the reaction Ti(CH3CH(CH3)O)4(g) + 2 SiHCl3(g) → TiSi2(s) + 4 CH3C(CH3)O(g) + 6 HCl(g) was studied in optB88-vdW//rev-vdW-DF2 (remark: this method missed its lab check, putting depositions too far uphill), where its ΔEel for the reaction equals 10.75 eV, its ΔG_rxn (200 °C, each gas at 1 bar) equals 4.96 eV, its ΔG_rxn (300 °C, each gas at 1 bar) equals 3.91 eV and its ΔG_rxn (400 °C, each gas at 1 bar) equals 2.86 eV.
Within rev-vdW-DF2, the reaction Mo(PhMe)2(g) + chd(g) → Mo(s) + cyclo[CH2CH2CH2CH2CHCH](g) + 7/3 C6H6(g) (chd: 1,3-cyclohexadiene) (remark: this method missed its lab check, putting depositions too far uphill) is found to have a ΔEel for the reaction of -1.60 eV, a ΔG_rxn (200 °C, each gas at 1 bar) of -2.45 eV, a ΔG_rxn (300 °C, each gas at 1 bar) of -2.62 eV and a ΔG_rxn (400 °C, each gas at 1 bar) of -2.79 eV.